With r²SCAN+rVV10, we obtain for a Pca2_1 Hf₀.₅Zr₀.₅O₂ (001) slab in vacuum (6 cation layers) (alternating hafnium and zirconium planes, polar c axis, 1 HCl taken up for every 26 Å² of each face, faces designated by the polarization as cut) (remark: not checked against measurements; the film left that phase as it relaxed, and what it became depends on the search) an excess energy per surface area (mean of both faces, relative to the crystal and free HCl at 0 K) of 0.878 J/m² and an energy relative to the bulk monoclinic (P21/c) phase and free HCl at 0 K of 280.8 meV per cation. Calculations on a nonpolar o-phase (Pbcn) ZrO₂ (001) film with 2 layers of metal ions and vacuum on both sides (indexing cell: 5.0 × 5.6 × 5.2 Å, adsorbates: none) with PBEsol on r²SCAN+rVV10 geometries (remark: not checked against measurements; the Pbcn crystal isn't quite a minimum; the film left that phase as it relaxed, and what it became depends on the search) yield an excess energy per surface area (mean of both faces, relative to the crystal) of 1.168 J/m², an energy relative to the bulk monoclinic (P21/c) phase of 1188.6 meV per cation and a magnitude of the difference between its faces' vacuum levels of 0.00 eV. With one-shot HSE06 on r²SCAN+rVV10 orbitals and geometries, we obtain for a freestanding (001)-oriented tetragonal HfO₂ (P42/nmc) thin film with a thickness of 6 cation layers (indexed in a 3.6 × 3.6 × 5.2 Å basis, double-sided H₂O adsorption, 1 per side per 25 Å² cell) (remark: not checked against measurements; the film left that phase as it relaxed, and what it became depends on the search) an excess energy per surface area (mean of both faces, relative to the crystal and free H2O at 0 K) of 0.104 J/m² and an energy relative to the bulk monoclinic (P21/c) phase and free H2O at 0 K of 182.9 meV per cation. With LDA on r²SCAN+rVV10 geometries, we obtain for a substrate-free film of 6 cation layers cut parallel to (0001) from a wurtzite-type AlN crystal (P63mc) (2×2 in-plane supercell, A = 33 Å², 2 OH⁻ added to the positive termination and an equal number of H⁺ to the negative one) (remark: not checked against measurements; unsure, as the film's gap is nearly or fully closed in r2SCAN+rVV10; includes the effect of the field from its faces' net charge) an excess energy per surface area (mean of both faces, relative to the crystal and free H2O at 0 K) of 0.816 J/m², an energy relative to the bulk wurtzite (P63mc) phase and free H2O at 0 K of 141.4 meV per cation and an energy change from the bare film (per pair of charges put on the faces, taking up H2O, negative if favorable) of -6.022 eV.